According to DFT-r2SCAN, Zn₅Co₃ (space group P4/mmm) has a formation enthalpy of -0.01 eV per atom.

According to DFT-r2SCAN, Zr3TaFe8 (space group R3m) has a formation enthalpy of -0.15 eV per atom.

At the r2SCAN+rVV10 level, SrNa₂GeSe₄ (space group I4̄2m) shows a formation enthalpy of -1.24 eV per atom.

At the r2SCAN+rVV10 level, MnBaTe₂ (space group Pnma) shows a formation enthalpy of -1.32 eV per atom.

According to DFT-HSE06, SrSn3O4 (space group P-62c) has a formation enthalpy of -1.66 eV per atom.

At the optB86b-vdW level, Ga₃Ba₄Si (space group Amm2) shows a formation enthalpy of -0.43 eV per atom.

At the DFT-r2SCAN level, LiCaPb (space group P-6m2) shows a formation enthalpy of -0.60 eV per atom.

At the DFT-r2SCAN level, V3C (space group C2221) shows a formation enthalpy of -0.35 eV per atom.

At the DFT-r2SCAN level, YCo3Ni2 (space group P6/mmm) shows a formation enthalpy of -0.14 eV per atom.

According to DFT-r2SCAN, SnAu₂Sr₂ (space group Immm) has a formation enthalpy of -0.80 eV per atom.

According to r2SCAN+rVV10, W₂O₃I₄ (space group C2/m) has a formation enthalpy of -1.16 eV per atom.

According to r2SCANh, TiGe₂O₆ (space group C2/c) has a formation enthalpy of -2.29 eV per atom.